DFT results

Calculations on PtO2F in C222_1, no. 20 with DFT (PBEsol) yield a K_0 of 19 GPa.

With DFT (PBEsol), we obtain for VNaN2 in Fd-3m, no. 227 a K_0 of 110 GPa.

With DFT (PBEsol), we obtain for Cu2Au3 in R-3m, no. 166 a K_0 of 169 GPa.

With PET-OMAD-S (machine-learned potential), we obtain for Zn2Cd3S3Te2 in I-4m2, no. 119 a K_0 of 55 GPa.

Calculations on Sr4Ir4Ga2PbGe in I4mm with PET-OMAD-S (machine-learned potential) yield a K_0 of 46 GPa.

With PET-OMat-S (machine-learned potential), we obtain for ZrNiRh2 in Pmmm a K_0 of 193 GPa.

With PET-OMat-S (machine-learned potential), we obtain for LaVO3 (lanthanum vanadite) in Imma, no. 74 a K_0 of 168 GPa.

Calculations on PdCaAs in P-6m2, no. 187 with r2SCAN meta-GGA yield a K_0 of 73 GPa.

Calculations on Mg2CdZr in P4/mmm, no. 123 with BEEF-vdW (remark: doubtful: differences from other cells or methods may come from unequal k-meshes, smearings or other settings) yield a K_0 of 62 GPa.

With SevenNet-l3i5 (machine-learned potential), we obtain for Cu2Mg2Ba3As4 in P-3m1, no. 164 a K_0 of 49 GPa.

Calculations on WVCN in P3m1, no. 156 with PET-MAD-S 1.6 (machine-learned potential) yield a K_0 of 291 GPa.

In experiments on SnO2 (P42/mnm), the bulk modulus is 218 GPa (rutile, K' fixed at 7). Calculations on rutile SnO2 in P42/mnm with SG4 yield a K_0 of 189 GPa.

Calculations on PbBePSb in Cc, no. 9 with PET-MAD-S 1.6 (machine-learned potential) yield a K_0 of 56 GPa.

With DFT (PBEsol), we obtain for BiAu2Ba4P in Pmmm, no. 47 a K_0 of 39 GPa.

Calculations on ZnHg3Se2Te2 in Pmm2, no. 25 with PET-OMAD-S (machine-learned potential) yield a K_0 of 47 GPa.

Calculations on AlZnCo2Ir2Ti2 in P-4m2, no. 115 with r2SCAN meta-GGA yield a K_0 of 200 GPa.

Calculations on Sr2CoH5 in I4mm (on the lattice of Sr2IrH5) with MACE-MPA-0 (machine-learned potential) yield a K_0 of 33 GPa.

With PET-OMat-S (machine-learned potential), we obtain for Ir3FeTa2 in Cmmm, no. 65 (in the V2FeIr3 lattice) a K_0 of 461 GPa.

With PET-OMat-S (machine-learned potential), we obtain for Al4NiPtAgRu in Pmmm, no. 47 a K_0 of 159 GPa.

With PET-OMat-S (machine-learned potential), we obtain for Mn2FePb3 in Cmmm a K_0 of 30 GPa.

With DFT (PBEsol), we obtain for AlB2NSb2 in P3m1, no. 156 a K_0 of 109 GPa.

With PET-OMat-S (machine-learned potential), we obtain for InNi2Gd2 in P4/mbm, no. 127 a K_0 of 77 GPa.

With PET-OMAD-S+D3(BJ) (machine-learned potential), we obtain for Mg2BeTe3 in Cmc2_1, no. 36 a K_0 of 45 GPa.

With GFN1-xTB (tight binding), we obtain for HgPb4SeTe4 in I4/mmm, no. 139 a K_0 of 89 GPa.